Compound & Symmetry & Case & Theory & Remark & Highest zone-center phonon [cm⁻¹] \\
\hline
CNTi$_2$ & P4/mmm & +1.6% strain applied along the [100] axis & GFN1-xTB (tight binding) & without LO-TO splitting & 513 \\
Pb3Ti2O7 & I4/mmm & - & MACE-MPA-0 (machine-learned potential) & without LO-TO splitting & 629 \\
Pb4TeSe3 & Pm-3m & -3.6% uniaxial strain along [111] & PBE & without LO-TO splitting & 102 \\
As$_2$Ge$_2$Te$_5$ & P-3m1 & +2.4% (0001) biaxial strain & rVV10 & without LO-TO splitting & 166 \\